Calculations on Hg3Zn3S4Se2 (space group #156) with DFT-r2SCAN (remark: doubtful) yield a κL,c(300 K) of 0.596 W/(m·K).
Calculations on MgCdCo2O4 (space group #160) with r2SCAN+rVV10 (remark: not the ground state) yield a mean density of states in a window of roughly ±0.2 eV centred on EF of 0.258 states/eV per atom, a spin polarisation in the vicinity of the Fermi level of -94.09 % and a maximum local spin moment of 2.524 μB.
With r2SCAN+D3(BJ), we obtain for β-AuSe (space group C2/m) (+1.5% uniaxial strain along [001]) (remark: without LO-TO splitting) a maximum zone-center phonon frequency (no LO-TO splitting) of 229 cm^-1.
With DFT-r2SCAN, we obtain for Cs2NaRhF6 (space group #225) (+4.5% biaxial strain parallel to (001), zero out-of-plane strain) (remark: without LO-TO splitting) a maximum zone-center phonon frequency (no LO-TO splitting) of 489 cm^-1.